Calculated properties

| Crystal | Case | Theory | Remark | Isotropic ¹¹⁹Sn hyperfine coupling a [MHz] | Axial ¹¹⁹Sn hyperfine coupling b (A∥ = a + 2b) [MHz] |
|---|---|---|---|---|---|
| tetragonal rutile tin dioxide | C at the O position, charge +3, spin 1/2, about C1 symmetry, nucleus: Sn with 6 O at 1.98 to 2.29 Å, 3.16 Å from the atom with the most spin | r2SCAN on HSE06 geometries | this charge is never the stable one; a lower, rearranged state exists; the isotropic part lacks core polarization | -129 | -6.89 |